clean C54-TiSi2(001), surface Si atom (bonded to 3 Si and 4 Ti, and to Si of the adsorbate; level with the adsorbate-free surface's top heavy atom) beside reacted SiCl4 (split into Cl3Si (on Si and Ti) and Cl (on Ti)), coverage 0.64 per nm² by r2SCAN on r2SCAN+rVV10 geometries (remark: the thin slab distorts; the surface is metastable, as it has a lower form; other products may be lower) -> Bader charge on Si in the ground state -0.15 e, q_Bader(Si) with the core hole (hole charge included) -1.12 e
Mg2Ir5SiB2 in P4/mbm, r2SCAN structure by PBEsol + Boltzmann transport with a constant relaxation time (remark: the same calculation in r2SCAN missed its lab check on Hall coefficients for a constant mean free path; the mean Hall coefficient's sign depends on the scattering that is assumed; so anisotropic that a polycrystal's value can lie far from the mean) -> normal Hall coefficient at 295 K (low field along a, negative for n-type conduction) 3.69 ×10⁻¹⁰ m³/C, normal Hall coefficient at 295 K in a weak magnetic field parallel to c (negative for n-type conduction) 2.33 ×10⁻¹⁰ m³/C, directionally averaged low-field Hall coefficient R_0 at T = 295 K 3.23 ×10⁻¹⁰ m³/C